compound & symmetry & functional & remark & mixing enthalpy with respect to Cm BeZnS$_2$ and Cm BeZnTe$_2$ [meV/atom] \\
\hline
ZnBeTeS & No. 8 & WC & doubtful: it includes the strain energy of another functional's geometry & 57.19 \\
Zn$_2$Be$_2$TeS$_3$ & No. 8 & hybrid DFT (HSE06) & doubtful: it includes the strain energy of another functional's geometry & 49.37 \\